Within r2SCAN, cubic CaSiO3 perovskite (Pm-3m) is found to have a magnetization M of 0.00 μ_B/atom.

Within r2SCAN, CaMgZr2N4 (P2/m) is found to have a magnetization M of 0.00 μ_B/atom.

PbLuCuSe3 (Cmcm) was studied in HSE06, where its magnetization M equals 0.00 μ_B/atom.

TiSCl (Pmmn) was studied in HSE06+D3, where its magnetization M equals 0.00 μ_B/atom.